DFT (PBEsol) predicts that N at the Σ3 (111)[1-10] symmetric tilt grain boundary of bcc W (1 solute atom per 0.70 nm²) (remark: the same calculation in r2SCAN missed its lab check) has a solute binding energy at the most stable site relative to an interstitial site in bulk W, negative if bound of -3.17 eV.